DFT results

| Compound | System | Functional | Remark | Result |
|---|---|---|---|---|
| α-Al2O3(1-102) after hydroxylation, with 4.1 OH/nm² in terminal and 4.1 OH/nm² in bridging positions | surface Al atom (bonded to 5 O, and to Cl of the adsorbate; 1.6 Å below the adsorbate-free surface's top heavy atom) beside reacted SiCl4 (split into Cl3Si (on O) and Cl (on Al)), coverage 0.82 per nm² | r2SCAN on r2SCAN+rVV10 geometries | other products may be lower | Q_Bader of Al (ground state) 2.50 e; QTAIM charge of Al in the presence of the core hole, including the hole's charge 2.87 e |
| wurtzite AlN | (Zr(Al) + Be(Al)) complex, charge 0 | DFT (r2SCAN) | - | Bader atomic charge at a single Al site (distance to defect centre: 3.7 Å) 2.39 e; mean QTAIM charge q(Al) of 2 atoms 4.0 Å from the centre of the defect 2.40 e; mean QTAIM charge q(Al) of 2 atoms 4.3 Å from the centre of the defect 2.40 e |